Calculated properties

The etch step (*Si)3SiCl + HCl(g) → (*Si)2SiCl2 + *SiH (HCl breaking the Si-Si back bond) on Cl-terminated Si(111) with one Cl per top-layer Si atom (simulation cell with a 1.15 nm² cross-section parallel to the surface) was studied in r2SCAN+rVV10 (remark: other bonds change too), where its length of the newly formed Si-Cl bond in the product equals 2.05 Å and its length of the newly formed Si-H bond in the product equals 1.50 Å.